DFT results

| formula | symmetry | theory | magnetic moment [μB per atom] |
|---|---|---|---|
| tetragonal Ti2HfGeO8 | I-42m, no. 121 | DFT (r2SCAN) | 0.00 |
| tetragonal PtSi2 | P4/mmm, no. 123 | DFT (r2SCAN) | 0.00 |
| CuSi2BS6 | I-42d | DFT (r2SCAN) | 0.00 |
| cubic MoBeO4 | F-43m, no. 216 | hybrid DFT (HSE06) | 0.00 |